| crystal | space group | system | theory | remark | result | observed |
|---|---|---|---|---|---|---|
| SnSi9 | I-4m2 | - | DFT-PBE | without LO-TO splitting | highest Γ-point phonon frequency 484 cm-1 | - |
| rhombohedral barium titanate | R3m | - | DFT-PBEsol | - | lowest zone-center optical phonon frequency (negative if imaginary) 171.2 cm-1; mean high-frequency relative permittivity 5.966; n_∞ (orientational average) 2.442; birefringence Δn (n_e − n_o) -0.101 | BaTiO3 (P4mm): electronic permittivity = 5.4; BaTiO3 (perovskite): refractive index = 2.4 (optical); BaTiO3 (tetragonal, P4mm): size of the birefringence = 0.055 (single crystal, at 589 nm, 298 K) |
| ferroelectric cesium dihydrogen phosphate | - | biaxial ε_∥ = -2.4%, (001) plane | DFT-PBEsol | - | E_strain 4.292 meV atom⁻¹; average in-plane stress (tensile positive) -1.795 GPa | - |
| MnFe2Ni3 | P2/m | +3% biaxial strain in the (001) plane | MEAM (force field) | - | volume 12.0 Å^3/atom | - |
| V2AgO4 | I41/amd | spin-restricted | DFT (LDA) | doubtful | electronic DOS in a window of about ±0.4 eV centered on the Fermi energy 0.914 states/eV per atom | - |
| PbSi3C2Ge2 | Cm | - | DFT-PBEsol | doubtful | mean radius of the first coordination shell around the lead site 2.585 Å | - |
| HfGeN2 | C2/m | - | PET-MAD-S 1.6 (machine-learned potential) | - | volume 13.3 Å^3/atom | - |
| TaNbO4 | Pmmm | -2.4% uniaxial deformation along [010] | DFT-PBEsol | doubtful | E_strain 9.814 meV atom⁻¹ | - |
| beta-gallium selenide | - | - | DFT (LDA) | - | formation energy -0.57 eV atom⁻¹ | GaSe (phase not stated): formation enthalpy = -158.99 kJ/mol (298 K) |
| CoAuIn3 | P3m1 | - | MACE-MPA-0 (machine-learned potential) | - | volume 20.1 Å^3/atom | - |
| Gd2TiN3 | Immm | -1% biaxial strain in the (100) plane | DFT-PBEsol | - | net magnetization 2.30 μB/atom | - |
| YInF6 | P4/mmm | biaxial ε_∥ = +1.5%, (110) plane | r²SCAN+SOC | - | electron band mass 0.59 m0 | - |
| Ge3Hf3N8 | P-6 | - | DFT-PBEsol | - | direction-averaged hole mass m_h (harmonic mean) 1.281 m0 | - |
| LaPd2Si2 | I4/mmm | +1.5% biaxial strain in the (001) plane | CHGNet 0.3.0 (machine-learned potential) | - | E_strain 2.230 meV atom⁻¹; average in-plane stress (tensile positive) 1.120 GPa | - |
| SnBiAuTe4 | - | sheet | vdW-DF | doubtful | WF 4.72 eV | - |
| Fe6Co6PtNi | P4mm | biaxial ε_∥ = -0.5%, (100) plane | PET-OMat-S (machine-learned potential) | - | volume 11.7 Å^3/atom | - |
| RuCoSi2 | P21 | -3% (001) biaxial strain, out-of-plane dimension fixed | DFT-PBEsol | - | largest on-site spin moment 0.000 μ_B; E_strain 36.73 meV atom⁻¹; average in-plane stress (tensile positive) -18.42 GPa | - |
| Li2SeO | P63mc | - | TPSS | - | electronic DOS in a window of about ±0.2 eV centered on the Fermi energy 0.196 states/eV per atom | - |
| Sc7AlN8 | C2/m | +1.5% axial strain along [010] at fixed cross-section | DFT-PBEsol | - | average nearest-neighbour interatomic distance 2.193 Å; shortest N–X distance (X in the first shell) 2.163 Å; distance from N to its farthest first-shell neighbor 2.285 Å | - |
| Al4Se3S | P3m1 | biaxial ε_∥ = +1.6%, (0001) plane | r²SCAN+D3(BJ) | - | electron band mass 0.47 m0 | - |
| RbCeOSe | Pmm2 | biaxial ε_∥ = +3.6%, (001) plane | DFT-PBEsol | - | cell parameter a 4.096 Å; unit-cell parameter b 5.613 Å; c 5.405 Å; mass density 4.283 g/cm3; average nearest-neighbour interatomic distance 2.590 Å; shortest O–X distance (X in the first shell) 2.196 Å | - |
| HfSnSi2O8 | I-4m2 | - | SevenNet-0 (machine-learned potential) | without LO-TO splitting | highest Γ-point phonon frequency 967 cm-1 | - |
| PbF2 | Fm-3m | - | DFT-PBE | - | static relative permittivity 35.4 | static permittivity = 29.3 (cubic) |
| wurtzite boron phosphide | - | - | DFT-PBEsol | - | stiffness matrix element C33 464.7 GPa; stiffness matrix element C44 133.7 GPa | - |
| BC2P | P2221 | -3.6% uniaxial deformation along [100] | DFT-PBE | - | calculated energy gap 0.70 eV | - |
| YHg | Pm-3m | biaxial ε_∥ = -1%, (001) plane | DFT (r2SCAN) | without LO-TO splitting | highest Γ-point phonon frequency 101 cm-1 | - |
| Nd2PdO4 | I4/mmm | - | SevenNet-0 (machine-learned potential) | without LO-TO splitting | highest Γ-point phonon frequency 707 cm-1 | - |
| Ga7N2P3As2 | Cm | - | DFT-PBEsol | - | formation energy -0.28 eV atom⁻¹ | - |
| W4S5Se3 | P3m1 | biaxial ε_∥ = -1%, (0001) plane | DFT (LDA) | - | electron band mass 0.56 m0 | - |
| Ga5P2As2Sb | Cm | biaxial ε_∥ = -1%, (001) plane | HSE06@PBE | - | calculated direct band gap 1.346 eV | - |
| Pt8In2Te | P4/mmm | -4.5% biaxial strain in the (001) plane | DFT-PBEsol | - | (001) out-of-plane strain 6.495 % | - |
| Mg4OsN4 | P-43m | - | LAK | doubtful | electronic DOS in a window of about ±0.2 eV centered on the Fermi energy 0.479 states/eV per atom | - |